| compound | symmetry | functional | net moment [μB per atom] |
|---|---|---|---|
| GeNb2O5S | Cc | r2SCANh | 0.00 |